DFT results

## non-crystalline hafnium-oxygen (33.3 at.% Hf and 66.7 at.% O), Ba-for-Hf substitution (Ba_Hf)
hybrid DFT (HSE06) results
remark: this method missed its lab check; a learned potential made the glass
standard deviation over sites of the vertical charge transition level above the VBM, charge -1 to -2: 0.45 eV
standard deviation over sites of the vertical charge transition level above the VBM, charge -2 to -1: 0.14 eV

## amorphous Si2N2O, Hf on Si's site
hybrid DFT (HSE06) results
remark: this method missed its lab check in oxides; a learned potential made the glass; only 3 of 6 sites gave a value
standard deviation over sites of the vertical charge transition level above the VBM, charge 0 to -1: 0.45 eV

## amorphous GeO2, Ta on Ge's site
hybrid DFT (HSE06) results
remark: this method missed its lab check; a learned potential made the glass; only 2 of 6 sites gave a value
standard deviation over sites of the vertical charge transition level above the VBM, charge 0 to +1: 0.40 eV
standard deviation over sites of the vertical charge transition level above the VBM, charge -1 to 0: 0.10 eV

## non-crystalline tungsten-oxygen (25 at.% W and 75 at.% O), As-for-W substitution (As_W)
hybrid DFT (HSE06) results
remark: this method missed its lab check; a learned potential made the glass
standard deviation over sites of the vertical charge transition level above the VBM, charge 0 to -1: 0.31 eV
standard deviation over sites of the vertical charge transition level above the VBM, charge -2 to -1: 0.78 eV
standard deviation over sites of the vertical charge transition level above the VBM, charge -3 to -2: 0.42 eV